* MnS in P4/nmm, at 2 GPa: PBEsol net magnetization 0.56 μ_B/atom
* SiGe in P3m1, +2% uniaxial strain along [0001], other dimensions held: PBEsol strain energy 4.467 meV atom⁻¹, σ_uniaxial (tensile > 0) 3.294 GPa